Simulation summary

(10-12)-oriented C36 HfZn2 surface in P6_3/mmc by r2SCAN => surface energy per unit area 1.85 J m⁻²
chalcopyrite CdGeAs2 in I-42d, (110) surface by r2SCAN => surface energy per unit area 0.57 J m⁻²
V8MoTc2 in C2/m, (110) surface by r2SCAN => surface energy per unit area 3.15 J m⁻²
Pt2SnSb3 in Pm, (110) surface by r2SCAN => surface energy per unit area 0.83 J m⁻²
(100)-oriented half-Heusler TiNiSn surface, NM calculation by r2SCAN => surface energy per unit area 2.04 J m⁻²
CaNbO3 in Pnma, (010) surface by PBEsol => surface energy per unit area 1.27 J m⁻²
(101)-oriented In2BiAs surface in I-42d by r2SCAN => surface energy per unit area 0.52 J m⁻²
(101)-oriented MgVO3 surface in Cmcm by r2SCAN => surface energy per unit area 0.88 J m⁻²